DFT results

compound, system, functional, remark, result
gaseous RhCp(cod), "name: (1,5-cyclooctadiene)(cyclopentadienyl)rhodium", ωB97X-D3(BJ), -, ZPE 7.351 eV
hydrogenated a-SiC containing 42 atom % H (Si40C44H60 supercell), "reaction Si-H + HF → Si-F + H2 of one molecule with one Si-H bond, attack at Si bearing 2 H and 2 C, leaving H attached to 1 Si, one 1.49 Å bond chosen as representative", PBE0-D3(BJ) on r2SCAN+rVV10 geometries, not checked against measurements; the glass is a bond-switching model, relative energy ΔE of the reactant complex (free gas + empty glass = 0) -0.32 eV
formation of the HfCl3⁺/OCH2CF3⁻ ion pair in electron collisions with free HfCl3(OCH2CF3) molecules, -, ωB97M-V//ωB97X-D3(BJ), not checked against measurements, thermochemical threshold Eth(0 K) 10.69 eV
the aqueous cleavage of the Si-O bond of Si(OSiH3)(OH)2-OSiH3 (a cluster model of SiO2) by HF2⁻ with NH4⁺, "3 further explicit waters, etchant at 1 mol/L, its parts already together, associative path", PBE0-D3(BJ)/SMD//B3LYP-D4, this method missed its lab check; the change with temperature is unreliable, log10 of the Eyring rate constant per bond (s⁻¹) at 80 °C and 1 M preassociated etchant 2.6